compound	space group	method	result
CsAgNpS3	Cmcm, no. 63	r2SCAN+rVV10	conduction-band density-of-states effective mass 5.9 m_0; N_C (300 K) 3.6e+20 per cm³; energy difference from the first conduction band to the next with the same spin 0.00 eV; energy distance to the bottom of the conduction band of opposite spin 0.82 eV; hole effective mass 2.9 m_0; effective hole mass for density of states calculations 4.4 m_0
Rb2TmYSe4	P2/m	r2SCAN+rVV10	conduction-band density-of-states effective mass 1.1 m_0; N_C (300 K) 3e+19 per cm³; energy of the next conduction band above the lowest one 0.01 eV; hole effective mass 0.71 m_0; effective hole mass for density of states calculations 1.4 m_0; valence-band effective DOS at 300 K 4.4e+19 per cm³
LaAg6F12	R-3, no. 148	DFT (r2SCAN)	conduction-band density-of-states effective mass 8.1 m_0; N_C (300 K) 5.8e+20 per cm³; energy difference from the first conduction band to the next with the same spin 0.00 eV; energy distance to the bottom of the conduction band of opposite spin 2.31 eV; hole effective mass 3.9 m_0; effective hole mass for density of states calculations 7.4 m_0
Cs3LiV2Cl9	C2/m, no. 12	r2SCAN+U+rVV10	conduction-band density-of-states effective mass 9.4 m_0; N_C (300 K) 7.2e+20 per cm³; energy difference from the first conduction band to the next with the same spin 1.96 eV; hole effective mass 10 m_0; effective hole mass for density of states calculations 7.3 m_0; valence-band effective DOS at 300 K 4.9e+20 per cm³